DFT results

We ran PBEsol on In2GaAs3 [No. 156] (at the lattice parameters of In2GaP3) and found that its bulk modulus B0 is 95 GPa.
We ran SevenNet-0 (machine-learned potential) on Pb2HfRuO6 [C2/m] and found that its bulk modulus B0 is 167 GPa.
We ran PET-MAD-S 1.6 (machine-learned potential) on PbSnSTe [No. 12] and found that its bulk modulus B0 is 45 GPa.
We ran MEAM (force field) on MnCo3 [P4/mmm] and found that its bulk modulus B0 is 187 GPa.
When GaAlSb2 [No. 160] is calculated with r²SCAN, the bulk modulus B0 is 55 GPa.
We ran PBE+D3(BJ) on PtS2 [Pa-3] and found that its bulk modulus B0 is 148 GPa.
We ran MACE-MPA-0+D3(BJ) (machine-learned potential) on Cs2MgS2O6 [R-3m] and found that its bulk modulus B0 is 45 GPa.
When In3GaSe3S [No. 156] is calculated with SevenNet-l3i5+D3(BJ) (machine-learned potential), the bulk modulus B0 is 29 GPa.
We ran SevenNet-0 (machine-learned potential) on Li2NbBiO6 [R3] and found that its bulk modulus B0 is 64 GPa.
We ran PBEsol on TiSi3C4 [No. 115] and found that its bulk modulus B0 is 204 GPa.
We ran PBE on SnSi5 [No. 156] and found that its bulk modulus B0 is 74 GPa.
We ran PET-MAD-S 1.6 (machine-learned potential) on InSi2NbO8 [No. 119] and found that its bulk modulus B0 is 224 GPa.